Simulation summary

Task: estimate the PBEsol on r2SCAN geometries result for Os on Al's site in V2AlC (P63/mmc) (remark: not checked against measurements).
Answer: defect formation energy of dissolved Os, chemical potentials fixed by bulk Os and bulk Al 0.85 eV

Q: What does B3LYP-D4/C-PCM give for Si-O scission by HF with HCl (aqueous, SiO2 modeled as the cluster Si(OSiH3)(OH)F-OSiH3) (3 further explicit waters, etchant at 1 mol/L, its parts already together, associative path) (remark: this method missed its lab check)?
A: The free energy rise between the two structures that determine the ωB97M-V barrier (25 °C) is 56.8 kJ/mol.

Q: What does DFT (PBEsol) give for chromium at the coincidence-lattice interface of ruthenium (0001) with the nitrogen-terminated (111) face of TiN (one solute atom per 1.01 nm², matched at 16:13 surface cells, rotated by 13.9°, TiN strained by 0.3% and 0.3%) (remark: not checked against measurements; an idealized interface, with no sites tried inside the TiN)?
A: The minimum segregation energy over all sites, relative to a substitutional site in bulk Ru (negative if bound) is -0.90 eV.

Q: What does PBE0-D3(BJ)//ωB97X-D3(BJ) give for the reactant complex of the gas-phase ligand exchange Ti(N(CH3)2)4 + BCl3 → Ti(N(CH3)2)3Cl + BCl2N(CH3)2 (singlet) (remark: not checked against measurements)?
A: The 298 K enthalpy referenced to the isolated reactants is -147.3 kJ/mol.

Q: What does transition-state theory on HSE06-D3(BJ)//r2SCAN+rVV10 with a ωB97M-V cluster correction give for the etch step (*Si)SiI3 + HF(g) → *SiH + SiI3F(g) (HF breaking the last Si-Si back bond) on H-covered Si(111) with one adatom bound to each topmost Si (1.15 nm² cell) (remark: r2SCAN+rVV10 missed its lab check on barriers; a lower path may exist)?
A: The log₁₀ of the barrier-crossing rate (s⁻¹ per free site) from the gas phase at 25 °C and 1 Torr is -30.6, the log₁₀ of the barrier-crossing rate (s⁻¹ per free site) from the gas phase at 250 °C and 1 Torr is -16.3, the log₁₀ of the barrier-crossing rate (s⁻¹ per free site) from the gas phase at 600 °C and 1 Torr is -8.5, the decadic logarithm of the barrier-crossing rate constant in s⁻¹ from the adsorbed state at 25 °C is -24.5 and the decadic logarithm of the barrier-crossing rate constant in s⁻¹ from the adsorbed state at 250 °C is -9.1.

Q: What does PBEsol ΔSCF on r2SCAN+rVV10 geometries give for an N atom (in C6H16HfN2; bonded to 2 C and Hf; one of 2 alike) of the adsorbed product of the step O-H* + O-Hf(NEtMe)3* → (O)2Hf(NEtMe)2* + HNEtMe (earlier: Hf(NEtMe)4 binds at O-H and loses NEtMe as HNEtMe) on am-Ta2O5 with a surface OH concentration of 4.7 per nm² (coverage 0.79 per nm²) (remark: its lab check passed, but had no case like this; one small patch, and a learned potential made the glass; the surface is metastable, as it has a lower form; the product may have lower forms)?
A: The binding energy Eb of the nitrogen 1s level with respect to the vacuum level of the surface without adsorbates (calibrated to one measured line) is 402.58 eV.

Task: estimate the PBEsol on rescaled r2SCAN geometries result for Al3 Ru2 (I4/mmm) (remark: not checked against measurements).
Answer: ballistic conductance per cross-sectional area of the bulk crystal for [110] transport at 300 K 0.518 ×10¹⁵ S/m²

Q: What does r2SCAN+rVV10 give for a free-standing (-111) film of 6 cation layers cut from monoclinic (P21/c) Hf0.5Zr0.5O2 (Hf and Zr in alternate planes, bare, doped with 2 Sc for Hf and 1 O vacancy per 44 Å² cell, dopants in the outermost cation layer) (remark: this method missed its lab check)?
A: The E_seg relative to the middle of the film (negative means favorable) is -0.760 eV per Sc.